Within r2SCAN+rVV10, the ligand transfer F* + Si(CH3)3(NMe2) → NMe2* + SiF(CH3)3, which hands NMe2 to the added Zr atom (originally bonded to 6 F) on β-ZrF4(100) with one extra ZrF4 unit (1.54 nm² cell) is found to have a bond distance of the new N–Zr bond in the final state of 1.99 Å.